With RPBE ΔSCF on r²SCAN+rVV10 geometries, we obtain for a surface Mo atom (bonded to 10 Mo, and to Ga of the adsorbate; level with the adsorbate-free surface's top heavy atom; one of 2 alike) beside the adsorbed product of the step GaMe3 → GaMe2* + Me* on adsorbate-free Mo (110) facet (0.89 nm⁻² coverage) (remark: its lab check passed, but had no case like this; the product may have lower forms) a Mo 3d5/2 binding energy (referenced to the Fermi level, calibrated to one measured line) of 227.66 eV and a Mo 3d5/2 chemical shift referenced to the substrate's own Mo 3d5/2 line of -0.23 eV.